First-principles data

According to r2SCAN+rVV10, a bilayer of BiTeI (Te-Bi-I from the bottom) on BiTeI (I-Bi-Te from the bottom) with its upper layer shifted 1/6 of the cell's long diagonal from AcB BcA stacking (sites lettered from the bottom, anions in capitals, AcB CaB is at 1/3) (remark: not checked against measurements) has an energy relative to AcB CaB stacking of 75.76 meV per unit cell, an interlayer separation measured between the facing planes of atoms of 3.762 Å and a Δφ (electrostatic potential in vacuum, above minus below) of -4.4 mV.